Computed values

Ti₆CoRu₇Al₂ (C2, No. 5) by r2SCAN+rVV10 -> N(E) within ~0.4 eV of E_F 0.265 states/eV per atom
Fe6Ge2P (P-62m), (10-10) surface, 5.5 Å film by PBEsol+DMFT -> calculated band gap 0.0 eV
VFe₄Ga₃ (I4/mmm, No. 139), Cd(Ga) (site 2 of 2), 1 out of 15 by PBEsol -> length of lattice vector a 4.029 angstrom, c lattice constant 11.40 angstrom, mean dopant-site bond length (CN = 8) 2.546 angstrom, relative variation of the volume per atom 1.340 %
Hf₂ZnC (R3̄m, No. 166), neutral V(Hf), 28 atoms per supercell by LDA -> N(E) within ~0.4 eV of E_F 0.454 states/eV per atom